Simulation summary

- cubic zirconium nitride, Ti_Zr defect: r2SCAN (remark: not checked against measurements) formation energy sensitivity to equibiaxial tensile strain in the (001) plane, ∂E_form/∂ε 114 meV/%, dE_f/dε (uniaxial stress ∥ [100], tensile ε > 0) 47 meV/%
- sapphire (alumina), Zn_Al–C_O, minimum-energy configuration at every charge state: DD-r²SCAN (remark: the supercell may bias an open shell's anisotropy; not checked against measurements) change in formation energy per unit tensile biaxial strain in the (001) plane for charge state +2 with the Fermi level at the valence band maximum -167 meV/%, strain derivative of the defect formation energy for uniaxial stress along [100] (tensile strain positive), charge state +2, EF at the VBM, minimum over defect orientations -152 meV/%, maximum strain derivative of the defect formation energy over orientations, uniaxial tension along [100], charge state +2, Fermi level at the VBM 30 meV/%
- alpha-calcium fluoride, Y_Ca–O_F, minimum-energy configuration at every charge state: r2SCAN (remark: the supercell may bias an open shell's anisotropy; not checked against measurements) biaxial strain coefficient of the defect formation energy ((001) plane, tensile positive), lowest value over all orientations, charge state +1, Fermi energy at the valence-band edge -61 meV/%, biaxial strain coefficient of the defect formation energy ((001) plane, tensile positive), highest value over all orientations, charge state +1, Fermi energy at the valence-band edge 1 meV/%, strain derivative of the defect formation energy for uniaxial stress along [110] (tensile strain positive), charge state +1, EF at the VBM, minimum over defect orientations -20 meV/%, maximum strain derivative of the defect formation energy over orientations, uniaxial tension along [110], charge state +1, Fermi level at the VBM 0 meV/%
- cuprite (cuprous oxide), N_O–N_O, minimum-energy configuration at every charge state: DD-r²SCAN (remark: the supercell may bias an open shell's anisotropy; not checked against measurements) biaxial strain coefficient of the defect formation energy ((001) plane, tensile positive), lowest value over all orientations, charge state -1, Fermi energy at the valence-band edge -21 meV/%, biaxial strain coefficient of the defect formation energy ((001) plane, tensile positive), highest value over all orientations, charge state -1, Fermi energy at the valence-band edge 20 meV/%, strain derivative of the defect formation energy for uniaxial stress along [110] (tensile strain positive), charge state -1, EF at the VBM, minimum over defect orientations -6 meV/%, maximum strain derivative of the defect formation energy over orientations, uniaxial tension along [110], charge state -1, Fermi level at the VBM 6 meV/%
- ordered Hf0.5Zr0.5O2 [Pc], Y_Zr–N_O, ordered alloy, ground-state structure in each charge state: DD-r²SCAN (remark: the supercell may bias an open shell's anisotropy; not checked against measurements) change in formation energy per unit tensile biaxial strain in the (001) plane for charge state +1 with the Fermi level at the valence band maximum -200 meV/%, strain derivative of the defect formation energy under uniaxial tension along [100], charge state +1, Fermi level at the VBM -12 meV/%
- sinoite (disilicon dinitride oxide), Va_Si defect, minimum-energy configuration at every charge state: HSE06 (remark: a doubtful state; the supercell may bias an open shell's anisotropy; not checked against measurements) change in formation energy per unit tensile biaxial strain in the (001) plane for charge state +1 with the Fermi level at the valence band maximum 366 meV/%, strain derivative of the defect formation energy under uniaxial tension along [100], charge state +1, Fermi level at the VBM 32 meV/%
- beta-gallium oxide [C2/m], Li_Ga–Ca_Ga, minimum-energy configuration at every charge state: r2SCAN (remark: the supercell may bias an open shell's anisotropy; not checked against measurements) dE_f/dε for biaxial strain in the (001) plane, tension positive, q = 0 -274 meV/%, strain derivative of the defect formation energy under uniaxial tension along [100], charge state 0 -87 meV/%
- monoclinic hafnium oxide [P21/c], W_Hf–Lu_Hf, minimum-energy configuration at every charge state: DD-r²SCAN (remark: the supercell may bias an open shell's anisotropy; not checked against measurements) dE_f/dε for biaxial strain in the (001) plane, tension positive, q = 0 3 meV/%, strain derivative of the defect formation energy under uniaxial tension along [100], charge state 0 -3 meV/%
- cubic indium oxide, N_O–Ga_In, minimum-energy configuration at every charge state: DD-r²SCAN (remark: the supercell may bias an open shell's anisotropy; not checked against measurements) lower bound over defect orientations of the formation energy change per unit tensile biaxial strain in the (001) plane, defect charge 0 32 meV/%, largest (most positive or least negative) strain derivative of the formation energy among defect orientations, (001) biaxial tension, q = 0 100 meV/%, minimum ∂E_form/∂ε over orientations, uniaxial tension along [110] with lateral relaxation, charge state 0 -5 meV/%, highest slope of formation energy vs. tensile strain among defect orientations, uniaxial stress along [110], charge 0 34 meV/%
- quartz (silica) [P3221], Li_i–Sn_Si, minimum-energy configuration at every charge state: r2SCAN (remark: the supercell may bias an open shell's anisotropy; not checked against measurements) dE_f/dε for biaxial strain in the (001) plane, tension positive, q = 0 -151 meV/%, minimum ∂E_form/∂ε over orientations, uniaxial tension along [100] with lateral relaxation, charge state 0 -96 meV/%, highest slope of formation energy vs. tensile strain among defect orientations, uniaxial stress along [100], charge 0 -28 meV/%
- α-quartz GeO2 [P3121], Hf on Ge's site next to N on O's site, in its lowest form at each charge: DD-r²SCAN (remark: the supercell may bias an open shell's anisotropy; not checked against measurements) change in formation energy per unit tensile biaxial strain in the (001) plane for charge state +1 with the Fermi level at the valence band maximum -52 meV/%, strain derivative of the defect formation energy for uniaxial stress along [100] (tensile strain positive), charge state +1, EF at the VBM, minimum over defect orientations -74 meV/%, maximum strain derivative of the defect formation energy over orientations, uniaxial tension along [100], charge state +1, Fermi level at the VBM 45 meV/%
- zircon (ZrSiO4), Y_Zr–Y_Zr, minimum-energy configuration at every charge state: HSEsol (remark: the supercell may bias an open shell's anisotropy; not checked against measurements) change in formation energy per unit tensile biaxial strain in the (001) plane for charge state -1 with the Fermi level at the valence band maximum -330 meV/%, strain derivative of the defect formation energy for uniaxial stress along [100] (tensile strain positive), charge state -1, EF at the VBM, minimum over defect orientations -169 meV/%, maximum strain derivative of the defect formation energy over orientations, uniaxial tension along [100], charge state -1, Fermi level at the VBM -143 meV/%
- MgO (magnesium oxide) [Fm-3m], N_O–Ga_Mg, minimum-energy configuration at every charge state: HSE06 (remark: the pair may not be bound; the supercell may bias an open shell's anisotropy; not checked against measurements) biaxial strain coefficient of the defect formation energy ((001) plane, tensile positive), lowest value over all orientations, charge state +2, Fermi energy at the valence-band edge -100 meV/%, biaxial strain coefficient of the defect formation energy ((001) plane, tensile positive), highest value over all orientations, charge state +2, Fermi energy at the valence-band edge -68 meV/%, strain derivative of the defect formation energy for uniaxial stress along [110] (tensile strain positive), charge state +2, EF at the VBM, minimum over defect orientations -48 meV/%, maximum strain derivative of the defect formation energy over orientations, uniaxial tension along [110], charge state +2, Fermi level at the VBM -32 meV/%
- rhombohedral lanthanum aluminate [R-3c], Va_Al–N_O, minimum-energy configuration at every charge state: r2SCAN (remark: rough, as the host's stress is far from linear; the supercell may bias an open shell's anisotropy; not checked against measurements) change in formation energy per unit tensile biaxial strain in the (001) plane for charge state +1 with the Fermi level at the valence band maximum -115 meV/%, strain derivative of the defect formation energy for uniaxial stress along [100] (tensile strain positive), charge state +1, EF at the VBM, minimum over defect orientations -86 meV/%, maximum strain derivative of the defect formation energy over orientations, uniaxial tension along [100], charge state +1, Fermi level at the VBM 11 meV/%
- monoclinic ZrO2 [P21/c], C on O's site next to Sc on Zr's site, in its lowest form at each charge: r2SCAN (remark: the supercell may bias an open shell's anisotropy; not checked against measurements) change in formation energy per unit tensile biaxial strain in the (001) plane for charge state +1 with the Fermi level at the valence band maximum -12 meV/%, strain derivative of the defect formation energy under uniaxial tension along [100], charge state +1, Fermi level at the VBM -37 meV/%
- hafnon (hafnium silicate), Ti_Hf–B_Si, minimum-energy configuration at every charge state: r2SCAN (remark: the pair may not be bound; the supercell may bias an open shell's anisotropy; not checked against measurements) change in formation energy per unit tensile biaxial strain in the (001) plane for charge state -2 with the Fermi level at the valence band maximum 72 meV/%, strain derivative of the defect formation energy for uniaxial stress along [100] (tensile strain positive), charge state -2, EF at the VBM, minimum over defect orientations 28 meV/%, maximum strain derivative of the defect formation energy over orientations, uniaxial tension along [100], charge state -2, Fermi level at the VBM 40 meV/%